DFT results

r2SCAN+rVV10 gives a free-standing (011) film of 8 cation layers cut from polar orthorhombic (Pca21) Hf0.5Zr0.5O2 (polar axis c, Hf and Zr in alternate planes, at -3% biaxial strain, bare) (remark: not checked against measurements; it may have no barrier to the lower form; only metastable) a spacing between cation layers 1 and 2 (counted from the polarization's positive face) of 1.929 Å, a spacing between cation layers 2 and 3 (counted from the polarization's positive face) of 1.798 Å, a spacing between cation layers 3 and 4 (counted from the polarization's positive face) of 1.814 Å, a spacing between cation layers 4 and 5 (counted from the polarization's positive face) of 1.871 Å, a spacing between cation layers 5 and 6 (counted from the polarization's positive face) of 1.797 Å and a spacing between cation layers 6 and 7 (counted from the polarization's positive face) of 1.983 Å.